A C atom (in C13H17O4Zr; bonded to H, 2 C and Zr; C-C 1.41 to 1.42 Å, C-Zr 2.52 Å; one of 4 alike) of the adsorbed product of the step O-Zr(MeCp)2(OMe)* + O3 → O-Zr(MeCp)(OMe)(MeCpO3)* (earlier: Zr(MeCp)2Me(OMe) binds at O-H and loses Me as CH4) on (101)-oriented α-cristobalite SiO2 with a single-silanol surface concentration of 4.9 × 10¹⁴ cm⁻² (at a coverage of 0.61/nm²) was studied in HSE06 ΔSCF on r2SCAN+rVV10 geometries (remark: not checked against measurements; the product may have lower forms), where its core-level C 1s binding-energy shift (relative to C bonded to H, 2 C and Zr in gaseous Zr(MeCp)2Me(OMe), a mean over 4 such atoms) equals 0.90 eV.
A carbon–lithium defect pair (C(O)–Li(i)) in monoclinic HfO2 (charge 0, spin 1/2, on the O site with 4 Hf at a mean 2.20 Å, about C1 symmetry, nucleus: O with 4 Hf at 2.16 to 2.28 Å, 2.64 Å from the atom with the most spin) was studied in r2SCAN on HSE06 geometries (remark: the sign means little, as η is near 1), where its quadrupole coupling eQVzz/h of ¹⁷O equals 0.35 MHz.
The recoil ejection of SiF from the surface of β-Si3N4(0001) with 6.0 F and 6.0 NH per nm² (kick along the outward normal to the group SiF as a whole, which has 3 Si-N bonds to the surface and whose Si lies 1.28 Å below the highest atom, 1.50 nm² cell at 0 K, one trajectory after a recoil of 21.86 eV, the departing fragment being the kicked atoms with any ligands that hung on them, less any that have broken away) was studied in r2SCAN molecular dynamics, where its kinetic energy of the departing fragment along the normal (at 76.17 fs) equals 0.36 eV and its kinetic energy of the departing fragment along the normal (at 119.61 fs) equals 0.24 eV.
The Ti-Cl pair (Ti on Ru's site and Cl off-centre on a vacant Ru site) in Ru (space group P63/mmc) (96-site supercell, 2.30 Å apart, on lattice sites 2.65 Å apart, sharing 2 host neighbours, Cl beside 2 Ru) was studied in r2SCAN (remark: this method missed its lab check on indium's pairs in Cu and Ag; may include binding to the vacancy beside Cl), where its binding energy (positive if they attract) equals 0.383 eV.